{"compound": "InAlAsSb", "space_group": "R3m", "method": "r2SCAN meta-GGA", "lattice constant a [Å]": 4.334, "lattice constant c [Å]": 42.64}
{"compound": "SnGe₂Si₄", "space_group": "P1", "system": "antimony incorporated on the germanium sublattice (site 3 of 4), substituted fraction x = 1/8", "method": "r2SCAN meta-GGA", "lattice constant a [Å]": 4.025, "lattice constant b [Å]": 6.926, "lattice constant c [Å]": 12.12, "mean distance from the doped site to its 4 nearest neighbours [Å]": 2.677, "change in volume per atom [%]": 1.715}
{"compound": "Ca2SnO4", "space_group": "Pbam", "system": "Mo substituting for Ca, 1 in 8", "method": "r2SCAN meta-GGA", "lattice constant a [Å]": 5.733, "lattice constant b [Å]": 9.747, "lattice constant c [Å]": 3.272, "change in volume per atom [%]": 0.305}
{"compound": "NbW₃SSe₇", "space_group": "Pm", "method": "r²SCAN+rVV10", "lattice constant a [Å]": 5.764, "lattice constant b [Å]": 3.326, "lattice constant c [Å]": 12.94}
{"compound": "Ir3Si", "space_group": "I4/mcm", "system": "Ga substituting for Ir (13-fold site), 1 in 24", "method": "r2SCAN meta-GGA", "lattice constant a [Å]": 5.259, "lattice constant c [Å]": 7.984, "mean distance from the doped site to its 13 nearest neighbours [Å]": 2.734, "change in volume per atom [%]": 0.080}
{"compound": "Al6P5As", "space_group": "C222", "system": "Ge substituting for Al (next to 4 P), 2.78% Ge", "method": "r2SCAN meta-GGA", "lattice constant a [Å]": 5.517, "lattice constant b [Å]": 16.55, "lattice constant c [Å]": 5.499, "mean distance from the doped site to its 4 nearest neighbours [Å]": 2.392, "change in volume per atom [%]": -0.024}
{"compound": "Ta₂SnO₆", "space_group": "C2/m", "method": "HSE06 hybrid DFT", "lattice constant a [Å]": 10.02, "lattice constant b [Å]": 3.851, "lattice constant c [Å]": 7.521, "density [g/cm³]": 7.292, "mean distance to the nearest neighbour [Å]": 1.947, "β of the conventional cell [°]": 115.2}
{"compound": "Pd3Te4", "space_group": "I41/amd", "method": "r2SCAN meta-GGA", "lattice constant a [Å]": 7.946, "lattice constant c [Å]": 11.27}
{"compound": "Mg₄IrNiIn₂", "space_group": "P6̄m2", "system": "cadmium incorporated on the magnesium sublattice (next to 3 In, 3 Ir, 4 Mg and 1 Ni), substituted fraction x = 1/16", "method": "r2SCAN meta-GGA", "lattice constant a [Å]": 4.552, "lattice constant c [Å]": 8.414, "mean distance from the doped site to its 11 nearest neighbours [Å]": 2.931, "change in volume per atom [%]": -0.065}
{"compound": "FeCo₄Pt₅", "space_group": "Pmmm", "method": "r2SCAN meta-GGA", "lattice constant a [Å]": 2.692, "lattice constant b [Å]": 3.719, "lattice constant c [Å]": 13.46}
{"compound": "TiMo3N4", "space_group": "P63/mmc", "system": "C substituting for N (next to 6 Mo), 4.17% C", "method": "r2SCAN meta-GGA", "lattice constant a [Å]": 5.711, "lattice constant c [Å]": 5.608, "mean distance from the doped site to its 6 nearest neighbours [Å]": 2.150, "change in volume per atom [%]": 0.240}
{"compound": "LaCu4In", "space_group": "F-43m", "method": "r2SCAN meta-GGA", "lattice constant a [Å]": 7.364}
{"compound": "In3AlP2Sb2", "space_group": "Pm", "system": "Se substituting for P (next to 1 Al and 3 In), 1 in 8", "method": "r2SCAN meta-GGA", "lattice constant a [Å]": 6.040, "lattice constant b [Å]": 4.368, "lattice constant c [Å]": 8.752, "mean distance from the doped site to its 4 nearest neighbours [Å]": 2.714, "change in volume per atom [%]": 1.385}
{"compound": "Cd4Zn3Se2Te5", "space_group": "R3m", "method": "r2SCAN meta-GGA", "lattice constant a [Å]": 4.410, "lattice constant c [Å]": 76.02}
{"compound": "L12 TiCo₃", "space_group": "Pm3̄m", "system": "palladium incorporated on the cobalt sublattice, substituted fraction x = 1/24", "method": "GGA-PBEsol", "lattice constant a [Å]": 3.566, "mean distance from the doped site to its 12 nearest neighbours [Å]": 2.578, "change in volume per atom [%]": 1.564}
{"compound": "Pt₃Pd₃GeSi₂", "space_group": "P3", "method": "r2SCAN meta-GGA", "lattice constant a [Å]": 6.486, "lattice constant c [Å]": 3.625}
{"compound": "SrTa₄O₁₁", "space_group": "P6₃22", "system": "calcium incorporated on the tantalum sublattice (site 2 of 2), substituted fraction x = 1/8", "method": "GGA-PBEsol", "lattice constant a [Å]": 6.363, "lattice constant c [Å]": 12.46, "mean distance from the doped site to its 6 nearest neighbours [Å]": 2.235, "change in volume per atom [%]": 3.644}
{"compound": "Mg₂Cd₄Se₅Te", "space_group": "P3m1", "method": "r2SCAN meta-GGA", "lattice constant a [Å]": 4.352, "lattice constant c [Å]": 21.27}
{"compound": "CaCuAs", "space_group": "I41md", "method": "r2SCAN meta-GGA", "lattice constant a [Å]": 4.110, "lattice constant c [Å]": 14.30}
{"compound": "Cd₃S₂Se", "space_group": "Fdd2", "system": "antimony incorporated on the selenium sublattice, substituted fraction x = 1/4", "method": "r2SCAN meta-GGA", "lattice constant a [Å]": 8.420, "lattice constant b [Å]": 25.57, "lattice constant c [Å]": 12.00, "mean distance from the doped site to its 4 nearest neighbours [Å]": 2.768, "change in volume per atom [%]": 1.618}
{"compound": "Pd₂GeSi", "space_group": "P4mm", "system": "platinum incorporated on the palladium sublattice (10-fold site), substituted fraction x = 1/16", "method": "r2SCAN meta-GGA", "lattice constant a [Å]": 3.444, "lattice constant c [Å]": 5.054, "mean distance from the doped site to its 10 nearest neighbours [Å]": 2.728, "change in volume per atom [%]": 0.173}
{"compound": "Si2C", "space_group": "I-4m2", "system": "Bi substituting for Si (next to 4 C), 1 in 20", "method": "r2SCAN meta-GGA", "lattice constant a [Å]": 3.362, "lattice constant c [Å]": 14.51, "mean distance from the doped site to its 4 nearest neighbours [Å]": 2.367, "change in volume per atom [%]": 4.843}
{"compound": "CdZn7S6Se2", "space_group": "Cm", "system": "As substituting for S (site 1 of 6), 1 in 12", "method": "r2SCAN meta-GGA", "lattice constant a [Å]": 26.57, "lattice constant b [Å]": 3.907, "lattice constant c [Å]": 6.737, "mean distance from the doped site to its 4 nearest neighbours [Å]": 2.444, "change in volume per atom [%]": 0.718}
{"compound": "NaCdP", "space_group": "F4̄3m", "method": "GGA-PBEsol", "lattice constant a [Å]": 6.329, "density [g/cm³]": 4.360, "mean distance to the nearest neighbour [Å]": 2.740, "mean distance from P to its 8 nearest neighbours [Å]": 2.740}